First-principles data

amorphous 67.1SiO2–22B2O3–11ZrO2 (mol%)
functional: r2SCAN+rVV10
remark: a learned potential made the glass; this method failed its lab check; its conductivities tend to be low
Allen–Feldman thermal conductivity κ_AF at room temperature: 0.669 W m⁻¹ K⁻¹
thermal diffusivity a (T = 300 K): 0.406 mm²/s

a-Sb19Si12Se41Te28
functional: r2SCAN+rVV10
remark: a learned potential made the glass; this method failed its lab check; its conductivities tend to be low
Allen–Feldman thermal conductivity κ_AF at room temperature: 0.131 W m⁻¹ K⁻¹
thermal diffusivity a (T = 300 K): 0.109 mm²/s

amorphous 66Al2O3–22.6Ta2O5–11.3TiO2 (mol%)
functional: r2SCAN+rVV10
remark: a learned potential made the glass; this method failed its lab check; its conductivities tend to be low
Allen–Feldman thermal conductivity κ_AF at room temperature: 1.03 W m⁻¹ K⁻¹
thermal diffusivity a (T = 300 K): 0.424 mm²/s

amorphous 88SiO2-12TiO2 (mol%)
functional: r2SCAN+rVV10
remark: a learned potential made the glass; the cells have voids; this method failed its lab check; its conductivities tend to be low
Allen–Feldman thermal conductivity κ_AF at room temperature: 0.902 W m⁻¹ K⁻¹
thermal diffusivity a (T = 300 K): 0.525 mm²/s

a-Al0.45Sr0.27Si0.23Ba0.05O0.853N0.401
functional: r2SCAN+rVV10
remark: a learned potential made the glass; this method failed its lab check; its conductivities tend to be low
Allen–Feldman thermal conductivity κ_AF at room temperature: 0.756 W m⁻¹ K⁻¹
thermal diffusivity a (T = 300 K): 0.376 mm²/s

a-Ga27Si19Sb8Te46
functional: r2SCAN+rVV10
remark: a learned potential made the glass; this method failed its lab check; its conductivities tend to be low
Allen–Feldman thermal conductivity κ_AF at room temperature: 0.157 W m⁻¹ K⁻¹
thermal diffusivity a (T = 300 K): 0.124 mm²/s

amorphous La90Zr10 oxide
functional: r2SCAN+rVV10
remark: a learned potential made the glass; this method failed its lab check; its conductivities tend to be low
Allen–Feldman thermal conductivity κ_AF at room temperature: 0.702 W m⁻¹ K⁻¹
thermal diffusivity a (T = 300 K): 0.339 mm²/s

a-Hf0.72Si0.19Zr0.09O0.8N0.8
functional: r2SCAN+rVV10
remark: a learned potential made the glass; this method failed its lab check; its conductivities tend to be low
Allen–Feldman thermal conductivity κ_AF at room temperature: 0.757 W m⁻¹ K⁻¹
thermal diffusivity a (T = 300 K): 0.317 mm²/s

a-Sb15Te65S20
functional: r2SCAN+rVV10
remark: a learned potential made the glass; this method failed its lab check; its conductivities tend to be low
Allen–Feldman thermal conductivity κ_AF at room temperature: 0.147 W m⁻¹ K⁻¹
thermal diffusivity a (T = 300 K): 0.123 mm²/s

amorphous 64.1ZrO2–10.5Bi2O3–17.7TiO2–7.7HfO2 (mol%)
functional: r2SCAN+rVV10
remark: a learned potential made the glass; this method failed its lab check; its conductivities tend to be low
Allen–Feldman thermal conductivity κ_AF at room temperature: 0.866 W m⁻¹ K⁻¹
thermal diffusivity a (T = 300 K): 0.358 mm²/s

amorphous 77.3ZrO2–22.7Al2O3 (mol%)
functional: r2SCAN+rVV10
remark: a learned potential made the glass; this method failed its lab check; its conductivities tend to be low
Allen–Feldman thermal conductivity κ_AF at room temperature: 1.08 W m⁻¹ K⁻¹
thermal diffusivity a (T = 300 K): 0.434 mm²/s

amorphous C84H16 at 2.822 g/cm³
functional: r2SCAN+rVV10
remark: a learned potential made the glass; the glass is under strong stress; this method failed its lab check; its conductivities tend to be low
Allen–Feldman thermal conductivity κ_AF at room temperature: 1.99 W m⁻¹ K⁻¹
thermal diffusivity a (T = 300 K): 1.02 mm²/s

a-Si41Se59
functional: r2SCAN+rVV10
remark: a learned potential made the glass; this method failed its lab check; its conductivities tend to be low
Allen–Feldman thermal conductivity κ_AF at room temperature: 0.182 W m⁻¹ K⁻¹
thermal diffusivity a (T = 300 K): 0.148 mm²/s

a-As24Te76
functional: r2SCAN+rVV10
remark: a learned potential made the glass; this method failed its lab check; its conductivities tend to be low
Allen–Feldman thermal conductivity κ_AF at room temperature: 0.132 W m⁻¹ K⁻¹
thermal diffusivity a (T = 300 K): 0.113 mm²/s

a-Si49Se51
functional: r2SCAN+rVV10
remark: a learned potential made the glass; this method failed its lab check; its conductivities tend to be low
Allen–Feldman thermal conductivity κ_AF at room temperature: 0.198 W m⁻¹ K⁻¹
thermal diffusivity a (T = 300 K): 0.153 mm²/s

amorphous 91.9GeO2–5.4Al2O3–2.7La2O3 (mol%)
functional: r2SCAN+rVV10
remark: a learned potential made the glass; this method failed its lab check; its conductivities tend to be low
Allen–Feldman thermal conductivity κ_AF at room temperature: 0.604 W m⁻¹ K⁻¹
thermal diffusivity a (T = 300 K): 0.309 mm²/s

a-B47N41H12 (mass density 2.816 g cm⁻³)
functional: r2SCAN+rVV10
remark: a learned potential made the glass; the glass is under strong stress; this method failed its lab check; its conductivities tend to be low
Allen–Feldman thermal conductivity κ_AF at room temperature: 1.89 W m⁻¹ K⁻¹
thermal diffusivity a (T = 300 K): 0.799 mm²/s

amorphous Sn53Ga38Zn9 oxide
functional: r2SCAN+rVV10
remark: a learned potential made the glass; this method failed its lab check; its conductivities tend to be low
Allen–Feldman thermal conductivity κ_AF at room temperature: 0.852 W m⁻¹ K⁻¹
thermal diffusivity a (T = 300 K): 0.333 mm²/s

a-Si73C27 (mass density 2.321 g cm⁻³)
functional: r2SCAN+rVV10
remark: a learned potential made the glass; this method failed its lab check; its conductivities tend to be low
Allen–Feldman thermal conductivity κ_AF at room temperature: 0.736 W m⁻¹ K⁻¹
thermal diffusivity a (T = 300 K): 0.423 mm²/s

amorphous 70.1ZnO–18.8Ga2O3–11Al2O3 (mol%)
functional: r2SCAN+rVV10
remark: a learned potential made the glass; this method failed its lab check; its conductivities tend to be low
Allen–Feldman thermal conductivity κ_AF at room temperature: 0.757 W m⁻¹ K⁻¹
thermal diffusivity a (T = 300 K): 0.293 mm²/s

amorphous 33.3Bi2O3–66.7ZrO2 (mol%)
functional: r2SCAN+rVV10
remark: a learned potential made the glass; the cells have voids; this method failed its lab check; its conductivities tend to be low
Allen–Feldman thermal conductivity κ_AF at room temperature: 0.662 W m⁻¹ K⁻¹
thermal diffusivity a (T = 300 K): 0.302 mm²/s

a-Al0.75Mg0.25O1.179N0.131
functional: r2SCAN+rVV10
remark: a learned potential made the glass; this method failed its lab check; its conductivities tend to be low
Allen–Feldman thermal conductivity κ_AF at room temperature: 1.54 W m⁻¹ K⁻¹
thermal diffusivity a (T = 300 K): 0.619 mm²/s

a-Sb59S29Te12
functional: r2SCAN+rVV10
remark: a learned potential made the glass; this method failed its lab check; its conductivities tend to be low
Allen–Feldman thermal conductivity κ_AF at room temperature: 0.161 W m⁻¹ K⁻¹
thermal diffusivity a (T = 300 K): 0.125 mm²/s

amorphous 29Ga2O3–45.2SnO2–25.8ZnO (mol%)
functional: r2SCAN+rVV10
remark: a learned potential made the glass; this method failed its lab check; its conductivities tend to be low
Allen–Feldman thermal conductivity κ_AF at room temperature: 0.889 W m⁻¹ K⁻¹
thermal diffusivity a (T = 300 K): 0.338 mm²/s

a-C60B40 (mass density 2.356 g cm⁻³)
functional: r2SCAN+rVV10
remark: a learned potential made the glass; this method failed its lab check; its conductivities tend to be low
Allen–Feldman thermal conductivity κ_AF at room temperature: 1.77 W m⁻¹ K⁻¹
thermal diffusivity a (T = 300 K): 0.810 mm²/s

a-Si95N5 (mass density 2.368 g cm⁻³)
functional: r2SCAN+rVV10
remark: a learned potential made the glass; this method failed its lab check; its conductivities tend to be low
Allen–Feldman thermal conductivity κ_AF at room temperature: 0.779 W m⁻¹ K⁻¹
thermal diffusivity a (T = 300 K): 0.455 mm²/s

a-Si0.79Ca0.21O0.971N0.546
functional: r2SCAN+rVV10
remark: a learned potential made the glass; this method failed its lab check; its conductivities tend to be low
Allen–Feldman thermal conductivity κ_AF at room temperature: 0.965 W m⁻¹ K⁻¹
thermal diffusivity a (T = 300 K): 0.490 mm²/s

amorphous Si64Al27Ti9 oxide
functional: r2SCAN+rVV10
remark: a learned potential made the glass; this method failed its lab check; its conductivities tend to be low
Allen–Feldman thermal conductivity κ_AF at room temperature: 0.861 W m⁻¹ K⁻¹
thermal diffusivity a (T = 300 K): 0.484 mm²/s

amorphous 56.5Al2O3–38.7MgO–4.8La2O3 (mol%)
functional: r2SCAN+rVV10
remark: a learned potential made the glass; this method failed its lab check; its conductivities tend to be low
Allen–Feldman thermal conductivity κ_AF at room temperature: 1.33 W m⁻¹ K⁻¹
thermal diffusivity a (T = 300 K): 0.544 mm²/s

amorphous Al47Hf36W17 oxide
functional: r2SCAN+rVV10
remark: a learned potential made the glass; this method failed its lab check; its conductivities tend to be low
Allen–Feldman thermal conductivity κ_AF at room temperature: 0.765 W m⁻¹ K⁻¹
thermal diffusivity a (T = 300 K): 0.326 mm²/s

amorphous 75HfO2-13SiO2-12GeO2 (mol%)
functional: r2SCAN+rVV10
remark: a learned potential made the glass; this method failed its lab check; its conductivities tend to be low
Allen–Feldman thermal conductivity κ_AF at room temperature: 0.706 W m⁻¹ K⁻¹
thermal diffusivity a (T = 300 K): 0.297 mm²/s

a-B57N31H12 (mass density 2.640 g cm⁻³)
functional: r2SCAN+rVV10
remark: a learned potential made the glass; this method failed its lab check; its conductivities tend to be low
Allen–Feldman thermal conductivity κ_AF at room temperature: 1.93 W m⁻¹ K⁻¹
thermal diffusivity a (T = 300 K): 0.789 mm²/s